We ran PBEsol on a (010) slab of Tl2Se5 (about 12 Å thick, with Te for the outermost Se) and found that its electron affinity (EA) is 4.4 eV. When the (001) surface of Au2Ga5 in C2/c (12.3 Å film) is calculated with PBEsol, the average nearest-neighbor distance ⟨d_NN⟩ is 2.590 Å, the vertical distance between the film's topmost and bottommost nuclei is 10.60 Å and the minimum nearest-neighbour distance is 2.528 Å. When CuInSn in R-3m is calculated with PBEsol, the mean density of states in a window of roughly ±0.4 eV centred on E_F is 0.373 states/eV per atom. We ran PBEsol on Y2RuNi in Fm-3m and found that its atomic volume is 19 A^3/atom. When Mn4Co8Pb3Sb in Pm-3m is calculated with PBEsol, the magnetic moment is 1.3 Bohr magnetons per atom. When D022 TaAl3 in I4/mmm is calculated with r2SCAN, the mean density of states in a window of roughly ±0.4 eV centred on E_F is 0.166 states/eV per atom. When aluminum replacing germanium (Al_Ge) (site 1 of 3) in SrGe2O5 in P-1 (1 in 8) is calculated with HSE06, the calculated largest energy gap near the Fermi level is 3.322 eV, the calculated gap between the highest occupied and lowest unoccupied levels is 0.333 eV, the cell spin magnetic moment is 1 Bohr magnetons and the largest local magnetic moment (spin contribution) is 0.340 Bohr magnetons. When silver replacing rhodium (Ag_Rh) in L12 VRh3 (1 in 24) is calculated with MACE-MPA-0 (machine-learned potential), the substitution energy E_sub is 1.5 eV.